DFT results

Compound & System & Functional & Remark & BE(C 1s) relative to the Fermi edge with single-line experimental calibration [eV] \\
\hline
pristine molybdenum (110) substrate & C atom (in C5H5; bonded to H and 2 C, and to 2 Mo of the surface; one of 4 alike) of the adsorbed product of the step CoCp2 → Co(C5H5)* + C5H5*, θ = 0.89 nm⁻² & PBEsol ΔSCF on r2SCAN+rVV10 geometries & its lab check passed, but had no case like this; the product may have lower forms & 284.41 \\